DFT results

| compound | symmetry | theory | result |
|---|---|---|---|
| AgInSnS₄ | #74 | DFT (r2SCAN) | temperature derivative of the valence band maximum energy at 300 K without thermal expansion 0.22 meV/K; zero-point renormalization of the valence band maximum at fixed lattice parameters 55 meV; VB edge energy shift ΔEv at 300 K excluding lattice expansion 96 meV |
| ordered Mg₀.₅Cd₀.₅Se | #156 | DFT (r2SCAN) | conduction band edge slope dE_c/dT at 300 K with fixed lattice parameters -0.25 meV/K; fixed-lattice zero-point renormalisation of the conduction band edge -32 meV; conduction band edge shift at 300 K (fixed lattice) -92 meV |
| BaSr₂PbF₈ | #139 | DFT (r2SCAN) | conduction band edge slope dE_c/dT at 300 K with fixed lattice parameters -1.04 meV/K; fixed-lattice zero-point renormalisation of the conduction band edge -389 meV; conduction band edge shift at 300 K (fixed lattice) -565 meV |
| ordered Cd₀.₈₇₅Zn₀.₁₂₅Te | #216 | DFT (r2SCAN) | temperature derivative of the valence band maximum energy at 300 K without thermal expansion 0.14 meV/K; zero-point renormalization of the valence band maximum at fixed lattice parameters 22 meV; VB edge energy shift ΔEv at 300 K excluding lattice expansion 55 meV |
| orthorhombic germanium monosulfide | - | DFT (r2SCAN) | temperature derivative of the valence band maximum energy at 300 K without thermal expansion 0.10 meV/K; zero-point renormalization of the valence band maximum at fixed lattice parameters 39 meV; VB edge energy shift ΔEv at 300 K excluding lattice expansion 53 meV |
| antifluorite Mg2Ge | Fm-3m | DFT (r2SCAN) | conduction band edge slope dE_c/dT at 300 K with fixed lattice parameters -0.13 meV/K; fixed-lattice zero-point renormalisation of the conduction band edge -26 meV; conduction band edge shift at 300 K (fixed lattice) -51 meV |
| ordered WSe₀.₅S₁.₅ | #6 | DFT (r2SCAN) | temperature derivative of the valence band maximum energy at 300 K without thermal expansion 0.00 meV/K; zero-point renormalization of the valence band maximum at fixed lattice parameters 1 meV; VB edge energy shift ΔEv at 300 K excluding lattice expansion 1 meV |
| HfTi3O8 | P-1 | DFT (r2SCAN) | temperature derivative of the valence band maximum energy at 300 K without thermal expansion 0.68 meV/K; zero-point renormalization of the valence band maximum at fixed lattice parameters 330 meV; VB edge energy shift ΔEv at 300 K excluding lattice expansion 455 meV |